First-principles data

| crystal | space group | system | theory | remark | result |
|---|---|---|---|---|---|
| Hf(NEt2)4 adsorbed on dried amorphous SiO2, with strained, exposed Si and 1.4 free OH per nm² | - | coverage 0.34 per nm², reacted: HfC16H41N4 (with H from the surface, on O) | r2SCAN+rVV10 | this method missed its lab check; one small patch, and a learned potential made the glass; the surface is metastable, as it has a lower form; other products may be lower | reactive adsorption energy relative to the gas-phase molecule (negative = exothermic) -2.50 eV |
| unsupported (100) nanosheet comprising 6 cationic layers of antipolar Pbca-ZrO₂ | - | Miller indices referred to a 10.1 × 5.3 × 5.1 Å cell, 1 NH₃ adsorbed per 27 Å² surface cell on each side | PBEsol on r2SCAN+rVV10 geometries | not checked against measurements | surface energy (mean of both faces, relative to the crystal and free NH3 at 0 K) 0.88 J m-2; ΔE vs. bulk m-phase (P21/c) and free NH₃ at 0 K 284.7 meV per cation; E(parent bulk) − E(monoclinic P21/c bulk) 41.0 meV per cation; energy of adsorption on the initially bare film, per NH₃ (negative when energetically favoured) -1.421 eV |
| Ta at the Σ9 (221)[1-10] symmetric tilt grain boundary in fcc Cu | - | one solute atom per 0.77 nm² | DFT (PBEsol) | only its sign in r2SCAN was checked against measurements | free-surface minus interface segregation energy per solute atom (Rice-Wang, negative = embrittling), with the solute at its as-cleaved surface site 0.84 eV |
| Rb2Zn5Sb4 | Cmcm | r2SCAN structure, axes b < a < c | r2SCAN + SOC | without dispersion, so weakly bound layers or chains may lie too far apart; its Fermi surface is small, so slight doping could change this greatly; it has a gap, or nearly one, in some functional, so may be no metal | Sharvin conductance per unit area through the (001) plane 0.0202 ×10¹⁵ S/m²; Sharvin conductance per unit area through the (100) plane 0.0234 ×10¹⁵ S/m²; Sharvin conductance per unit area through the (010) plane 0.0194 ×10¹⁵ S/m²; Sharvin conductance per unit area through the (110) plane 0.0200 ×10¹⁵ S/m²; Sharvin conductance per unit area through the (101) plane 0.0214 ×10¹⁵ S/m²; Sharvin conductance per unit area through the (011) plane 0.0191 ×10¹⁵ S/m² |
| tetragonal HfO₂ | - | carbon at an interstitial site (Cᵢ) | DFT (r2SCAN) | - | shortest C–O bond length, q = +4 1.37 angstrom; shortest C–O bond length, q = +2 1.29 angstrom; shortest C–O bond length, q = 0 1.43 angstrom |
| InGaZnO₄ (amorphous, bare surface) | - | Si atom (bonded to 3 H and N, and to O of the surface) of intact adsorbed SiH3(NMe2), 0.86 nm⁻² coverage | HSE06 ΔSCF on r2SCAN+rVV10 geometries | its lab check passed, but had no case like this; one small patch, and a learned potential made the glass; at best metastable, as a reacted form is lower | Si 2p3/2 core-level binding energy (CLBE, from the surface's pre-adsorption vacuum level, aligned to one measured peak) 106.84 eV |
| gas-phase reaction Ag(iPr-amd) + H2O → Ag(OH) + HiPr-amd | - | iPr-amd: N,N'-diisopropylacetamidinato | transition-state theory on ωB97M-V//PBE0-D3(BJ) | not checked against measurements; the saddle lies below the separated products; the reactants first form a complex; the barrier from the reactants' complex may be much higher | log10(k′/s⁻¹), with k′ the pseudo-first-order rate constant at 100 Pa co-reactant and 200 °C 2.1; log10(k′/s⁻¹), with k′ the pseudo-first-order rate constant at 100 Pa co-reactant and 300 °C 3.1; log10(k′/s⁻¹), with k′ the pseudo-first-order rate constant at 100 Pa co-reactant and 400 °C 3.8 |
| free pair of neutral technetium and palladium atoms | - | energetically most favorable electronic state identified | scalar-relativistic r2SCAN | - | energy of the highest occupied orbital at an internuclear distance of 1.3 Å -3.73 eV; energy of the highest occupied orbital at an internuclear distance of 1.4 Å -3.79 eV; energy of the highest occupied orbital at an internuclear distance of 1.5 Å -3.85 eV; energy of the highest occupied orbital at an internuclear distance of 1.6 Å -3.57 eV; energy of the highest occupied orbital at an internuclear distance of 1.8 Å -4.28 eV; energy of the highest occupied orbital at an internuclear distance of 2 Å -4.50 eV |